| formula | symmetry | case | theory | result |
|---|---|---|---|---|
| In4SbS8 | Cm | - | r²SCAN | E_form -0.5 eV/atom |
| SnAsSe | Pnna | - | HSE06+D3 | E_form -0.2 eV/atom |
| Na3Ag4Sb4 | Immm | (114) facet | r²SCAN+rVV10 | workfunction 4.2 eV |
| Ba3Zr2O7 | I4/mmm | - | B3LYP | magnetization M 0.0 Bohr magnetons per atom |